Ba$_2$Pd$_6$PtP (C2/m)
functional: DFT (r2SCAN)
⟨q$_{Bader}$⟩(Ba): 1.33 e
⟨q$_{Bader}$⟩(Pd): -0.32 e
⟨q$_{Bader}$⟩(Pt): -0.77 e
⟨q$_{Bader}$⟩(P): 0.01 e

SnV$_2$Cl$_6$ (C2/m)
functional: r2SCAN+U+rVV10
⟨q$_{Bader}$⟩(Sn): 1.32 e
⟨q$_{Bader}$⟩(V): 1.44 e
⟨q$_{Bader}$⟩(Cl): -0.70 e